DFT results

| Crystal | Symmetry | Case | Functional | Result |
|---|---|---|---|---|
| cubic BN | #216 | C_N-V_B pair, charge -1, nearly C3v symmetry, atom: the defect's C, with 3 B as neighbours | RPBE at r²SCAN's lattice | Einstein wavenumber ν̃_E in the stiffest direction with the remaining atoms held fixed 980 cm⁻¹ |
| 4H-CSi | - | C_Si-C_Si pair, 4H polytype, charge +1, C1 symmetry, atom: the defect's C with the shorter distance to its nearest C, with 3 C as neighbours | r2SCAN | Einstein wavenumber ν̃_E in the stiffest direction with the remaining atoms held fixed 833 cm⁻¹; Einstein-oscillator wavenumber ν̃_E for one atom vibrating along its second-stiffest axis in an otherwise rigid lattice 819 cm⁻¹; single-atom vibrational frequency in the softest direction with all other atoms frozen 609 cm⁻¹ |
| wurtzite AlN | - | Si_Al-Nᵢ pair, charge +1, Cs symmetry, atom: the defect's N, with 1 N, 1 Si and 3 Al as neighbours | r2SCAN | Einstein wavenumber ν̃_E in the stiffest direction with the remaining atoms held fixed 1092 cm⁻¹; Einstein-oscillator wavenumber ν̃_E for one atom vibrating along its second-stiffest axis in an otherwise rigid lattice 629 cm⁻¹; single-atom vibrational frequency in the softest direction with all other atoms frozen 312 cm⁻¹ |